reaction CuCl* + Zn* → ZnCl* + Cu* on Cu(111); harmonic transition-state theory on r2SCAN+rVV10//rev-vdW-DF2 (remark: the same calculation in rev-vdW-DF2 missed its lab check on barriers; the saddle is only one stage's, and another may be higher; DFT didn't follow the whole path); log10(k_rev/s⁻¹) at 300 °C, per site at unit coverages: 12.1
MoAl5 (P6322), r2SCAN structure; r2SCAN with spin–orbit coupling; resistivity–mean free path product for transport along a, constant-λ approximation: 23.9 ×10⁻¹⁶ Ω m²; product of bulk resistivity and electron mean free path for current along c, with constant mean free path: 29.4 ×10⁻¹⁶ Ω m²; constant-mean-free-path ρλ (harmonic mean over the three principal axes): 25.5 ×10⁻¹⁶ Ω m²
Mn at the Σ5 (310)[001] symmetric tilt boundary in body-centred cubic Mo, boundary loaded with 1.27 solute atoms per nm²; RPBE (remark: the same calculation in r2SCAN missed its lab check); segregation energy at the most favorable segregation site, referenced to the lowest-energy bulk Mo site (negative means segregation is favorable): -0.26 eV
bare Si(001) slab with 2×1 surface periodicity, reaction NH3(g) → NH2* + H* (dissociative adsorption) at facing atoms of two dimer rows (bare Si and bare Si), calculated in a cell of 2.36 square nanometers; r2SCAN+rVV10; ΔZPE‡ relative to the adsorbed pre-reaction complex: -0.20 eV; zero-point energy correction to the transition-state energy relative to the separated reactants: -0.06 eV; ΔE_ZPE for reactant adsorption before reaction: 0.15 eV